We ran GGA-PBEsol on a free-standing 2D crystal of ordered BiSbSe0.5Te2.5 and found that its theoretical minimum vertical band gap is 0.962 eV.